Computed values

formula; symmetry; case; theory; cell length a [Å]; b-axis lattice constant [Å]; c lattice constant [Å]; ⟨d⟩ from the doped site to its 4 NNs [Å]; lattice volume change on a per-atom basis [%]
In6GaP7; Imm2; Cd substituting for In (site 3 of 3), 1 in 12; DFT-r2SCAN; 4.113; 28.97; 5.842; 2.555; -0.211